Simulation summary

When a Li vacancy complexed with the C interstitial in LiAl [#227] (in a hole beside the vacant site) is calculated with r²SCAN (remark: may depend on the cell's size), the relaxation volume in a 256-site supercell is 5.9 Å3, the shortest defect–Al distance is 1.91 Å and the d(C–vac) is 3.44 Å.

We ran r²SCAN on Ce on Al's site in MgAl2O4 spinel [Fd-3m] and found that its Bader charge of the Ce atom in charge state +1 is 2.31 e, its Bader charge of the Ce atom in charge state 0 is 1.99 e and its Bader charge of the Ce atom in charge state -1 is 1.55 e.